r2SCAN+rVV10 predicts that a shorted capacitor of polar (Pca21) ZrO2 (001) between Ti-ended TiN(111) electrodes (8 cation planes thick, rock-salt TiN strained to fit the film, abrupt single-domain model, polarization counted from cubic fluorite, with 1/2 O removed and 1/2 N added for each outermost cation at its top interface, polarized toward the top interface) (remark: not checked against measurements; a band edge is near the Fermi level in r2SCAN+rVV10, so carriers may spill into the film) has an out-of-plane polarization at the film center normalized to the bulk value of 83 %.
r2SCAN+rVV10 gives a wurtzite-phase Zn0.67Mg0.33O(0001) layer between two rhodium (111) contacts held at the same potential (sharp-interface monodomain model, 8 cation planes, ordered supercell with zigzag minority-cation chains, Rh (fcc, Fm-3m) strained to the film's in-plane cell) (remark: not checked against measurements; a band edge is near the Fermi level in r2SCAN+rVV10, so carriers may spill into the film) an out-of-plane polarization at the film center normalized to the bulk value of 102 %.